* TiPt2Al5 (No. 10): MACE-MPA-0 (machine-learned potential) lowest q = 0 optical phonon frequency ν_opt (minus sign if imaginary) 60.34 1/cm
* MgZnPbMnO6 (R3): DFT-HSE06 calculated energy band gap 2.47 eV
* RbZn2Br5 (C2), on the lattice of RbZn2I5: DFT-PBEsol calculated min. direct gap 3.409 eV
* Ta2Co (I4/mcm): PBEsol+DMFT max. long-lived d moment (PM state) 0.091 μB, max. instantaneous d moment 1.434 μB, quasiparticle mass enhancement factor m*/mb 1.077
* RhSn2 (Fm-3m): PET-MAD-S 1.6 (machine-learned potential) (remark: without LO-TO splitting) ω_max(Γ) 163 1/cm
* monoclinic SrBiO3, under biaxial strain of +3% in the (010) plane, other dimensions fixed: M06-HF calculated energy band gap 6.43 eV
* CuCoS2 (No. 194): DFT-r2SCAN directionally averaged hole effective mass (harmonic mean) 0.990 m_e
* Co5B2 (No. 15): SevenNet-l3i5 (machine-learned potential) cell volume per atom 9.2 Å^3/atom
* D022 VAl3 (I4/mmm), +3.6% shear strain between [100] and [001]: r2SCAN-L D(E) averaged from about 0.2 eV below to about 0.2 eV above EF 0.233 states/eV per atom, average Fermi velocity 1.980 10⁵ m/s, E_strain 6.522 meV/atom, shearing stress 4.092 GPa
* Na2ZnSiSe4 (No. 82), at 2 GPa: vdW-DF directionally averaged hole effective mass (harmonic mean) 0.548 m_e
* PbMgS2 (No. 156): DFT-PBEsol cell volume per atom 27.7 Å^3/atom
* Pd5AuSn3 (No. 193): DFT-PBEsol cell volume per atom 16.8 Å^3/atom
* cooperite (platinum(II) sulfide), (001) biaxial strain, ε = +1.5%: DFT-PBEsol calculated energy band gap 0.55 eV [measured: unstrained PtS (P42/mmc): optical gap = 0.8 eV (298 K)]
* As2SeTe2 (R-3m): DFT (LDA) (remark: without LO-TO splitting) ω_max(Γ) 219 1/cm
* Mn3FeHg2Al2 (No. 69), cell parameters taken from Mn3FeZn2Al2: DFT-PBEsol total magnetic moment per atom 1.15 μB per atom
* Ru4Ir5 (No. 139): GAM cell volume per atom 14.0 Å^3/atom
* SrCaFeGeO6 (No. 129): DFT-PBEsol total magnetic moment per atom 0.36 μB per atom
* Ti5MoCo4 (No. 123): EAM (force field) GH 44.90 GPa, VRH Young's modulus 121.2 GPa, c11 155.8 GPa, c12 123.8 GPa, c13 123.6 GPa, c33 155.7 GPa
* TaMoAsBi (Imm2): DFT (LDA) calculated energy band gap 0.00 eV
* Y4CuSeS2 (No. 10): DFT-PBEsol D(E) averaged from about 0.2 eV below to about 0.2 eV above EF 0.568 states/eV per atom
* CdAlF5 (Immm): DFT-r2SCAN optical absorption threshold at 10 per micron 6.979 eV, reflectance (589 nm) 2.910 %, optical constant n at 589 nm 1.411, extinction coefficient k at 589 nm 0.000, optical constant n at 193 nm 1.591, extinction coefficient k at 193 nm 0.074
* Ba3SnHf2O9 (No. 123), at 1.5 GPa: DFT-PBEsol cell volume per atom 14.2 Å^3/atom
* HfNiCuAl (P-3m1): TM D(E) averaged from about 0.2 eV below to about 0.2 eV above EF 0.468 states/eV per atom
* GaGeBi2 (No. 225): DFT-r2SCAN cell volume per atom 25.1 Å^3/atom